Simulation summary

Calculations on strontium calcium oxide (Sr5CaO6) in C2/m with DFT (r2SCAN) yield a calculated density of 4.78 g/cm^3, a ΔE vs. competing phases of 17 meV/atom and a cohesion energy of 5.34 eV per atom.
As measured, Zn(OH)2 (P212121) has a density of 3.082 g/cm³. With r2SCAN+D4, we obtain for Zn(OH)2 in P212121 a calculated density of 3.20 g/cm^3 and a ΔE vs. competing phases of 4 meV/atom.
Calculations on Sr3Cu4Zn4 in C2/m (no spin) with DFT (r2SCAN) yield a calculated density of 5.56 g/cm^3, a cohesion energy of 2.55 eV per atom and an electronic DOS g(E_F) of 0.516 per eV per atom.
Experiment gives CaSc2O4 (Pnma) a density of 3.89 g/cm³. Calculations on calcium scandium oxide (CaSc2O4) in Pmmn with DFT (r2SCAN) yield a calculated density of 3.42 g/cm^3, a ΔE vs. competing phases of 70 meV/atom and a cohesion energy of 6.69 eV per atom.
Calculations on magnesium molybdenum nitride (Mg3MoN4) in Pmn21 with DFT (r2SCAN) yield a calculated density of 3.65 g/cm^3, a ΔE vs. competing phases of -82 meV/atom and a cohesion energy of 4.74 eV per atom.
With DFT (r2SCAN), we obtain for Mg2HfZr2 in I4/mmm a calculated density of 5.99 g/cm^3, a ΔE vs. competing phases of -3 meV/atom, a cohesion energy of 4.26 eV per atom and an electronic DOS g(E_F) of 0.69 per eV per atom.
With DFT (r2SCAN), we obtain for Mn2FeB2 in P4/mbm a calculated density of 6.96 g/cm^3, a ΔE vs. competing phases of 37 meV/atom, a cohesion energy of 5.04 eV per atom and an electronic DOS g(E_F) of 0.52 per eV per atom.
Calculations on cesium lithium arsenide (Cs2Li2As) in P-3m1 with rev-vdW-DF2 yield a calculated density of 3.02 g/cm^3, a ΔE vs. competing phases of 34 meV/atom and an electronic DOS g(E_F) of 0.36 per eV per atom.
Calculations on scandium hafnium nitride (Sc4HfN5) in I4/mmm with DFT (r2SCAN) yield a calculated density of 6.25 g/cm^3, a ΔE vs. competing phases of 16 meV/atom, a cohesion energy of 6.82 eV per atom and an electronic DOS g(E_F) of 0.13 per eV per atom.
With r2SCAN+U, we obtain for magnesium manganese oxide (Mg2Mn3O8) in R-3m a calculated density of 4.29 g/cm^3 and a ΔE vs. competing phases of -8 meV/atom.
Calculations on iron titanium oxide (Fe4Ti2O9) in P1 with r2SCAN+U yield a calculated density of 4.90 g/cm^3 and a ΔE vs. competing phases of 7 meV/atom.
Measurements on Bi2Te2S (R-3m) find a density of 7.3 g/cm³ (tetradymite, natural mineral). With r2SCAN+rVV10, we obtain for tetradymite (Bi2Te2S) in R-3m a calculated density of 7.31 g/cm^3, a ΔE vs. competing phases of -10 meV/atom and a cohesion energy of 2.95 eV per atom.
With DFT (r2SCAN), we obtain for platinum copper silicide (Pt2CuSi4) in R-3m a calculated density of 8.67 g/cm^3, a ΔE vs. competing phases of 78 meV/atom, a cohesion energy of 5.17 eV per atom and an electronic DOS g(E_F) of 0.33 per eV per atom.
Calculations on intermetallic Pt3Cd2 in P4/m with DFT (r2SCAN) yield a calculated density of 16.17 g/cm^3, a ΔE vs. competing phases of 17 meV/atom, a cohesion energy of 4.16 eV per atom and an electronic DOS g(E_F) of 0.43 per eV per atom.
With r2SCAN+rVV10, we obtain for half-Heusler TiPdSn in F-43m a calculated density of 7.80 g/cm^3, a ΔE vs. competing phases of -83 meV/atom and a cohesion energy of 4.92 eV per atom.
Calculations on intermetallic MnFeCo2 in Fm-3m with DFT (r2SCAN) yield a calculated density of 8.26 g/cm^3, a ΔE vs. competing phases of 19 meV/atom, a cohesion energy of 4.54 eV per atom and an electronic DOS g(E_F) of 0.39 per eV per atom.